Calculated properties

Task: estimate the r2SCAN result for tetragonal La₂Ni₄SbP₃ (P4̄m2).
Answer: Re(ε) at 633 nm 3.5 and dielectric loss factor ε″ at 633 nm wavelength 15

Task: estimate the r2SCAN result for orthorhombic BaRh₅As₂ (Immm).
Answer: Re(ε) at 633 nm -3.7 and dielectric loss factor ε″ at 633 nm wavelength 23

Q: What does r2SCAN give for Ru3S8 (R-3)?
A: The Re(ε) at 633 nm is 14 and the dielectric loss factor ε″ at 633 nm wavelength is 5.2.

Q: What does r2SCAN give for Hf2Zn2Al (P4/mbm)?
A: The Re(ε) at 633 nm is -1.1 and the dielectric loss factor ε″ at 633 nm wavelength is 21.

Q: What does r2SCAN give for YRu2Ga2B (P4/mmm)?
A: The Re(ε) at 633 nm is 4.1 and the dielectric loss factor ε″ at 633 nm wavelength is 14.

Task: estimate the r2SCAN result for rhombohedral BaPd₆Al₁₂ (R3̄m).
Answer: Re(ε) at 633 nm -0.69 and dielectric loss factor ε″ at 633 nm wavelength 25

Task: estimate the r2SCAN result for rhombohedral Sc₃HfCu₄ (R3̄m).
Answer: Re(ε) at 633 nm -1.7 and dielectric loss factor ε″ at 633 nm wavelength 8.8

Q: What does r2SCAN give for tetragonal CaYAg₂ (P4/mmm)?
A: The Re(ε) at 633 nm is -3.0 and the dielectric loss factor ε″ at 633 nm wavelength is 4.7.

Task: estimate the r2SCAN result for cubic TiMnFeSb (F4̄3m).
Answer: Re(ε) at 633 nm 4.0 and dielectric loss factor ε″ at 633 nm wavelength 32

Q: What does r²SCAN+rVV10 give for tetragonal Ba₂CaAg₃Bi₄ (P4̄m2)?
A: The Re(ε) at 633 nm is 9.3 and the dielectric loss factor ε″ at 633 nm wavelength is 14.

Task: estimate the r2SCAN result for orthorhombic Ag₃GaAl₂ (Pmmn).
Answer: Re(ε) at 633 nm -18 and dielectric loss factor ε″ at 633 nm wavelength 32

Q: What does r2SCAN give for LaPdGa5 (P4/mmm)?
A: The Re(ε) at 633 nm is -11 and the dielectric loss factor ε″ at 633 nm wavelength is 32.

Q: What does r²SCAN+rVV10 give for La2Sc2Sb2P (I4/mmm)?
A: The Re(ε) at 633 nm is 6.4 and the dielectric loss factor ε″ at 633 nm wavelength is 8.3.

Task: estimate the r2SCAN result for orthorhombic Y₃Au₂Ga₇ (Cmmm).
Answer: Re(ε) at 633 nm -4.9 and dielectric loss factor ε″ at 633 nm wavelength 23

Q: What does r2SCAN give for orthorhombic LuTc₄Ge₂ (Cmmm)?
A: The Re(ε) at 633 nm is 17 and the dielectric loss factor ε″ at 633 nm wavelength is 18.

Q: What does r2SCAN give for orthorhombic VAl (Cmmm)?
A: The Re(ε) at 633 nm is 7.3 and the dielectric loss factor ε″ at 633 nm wavelength is 25.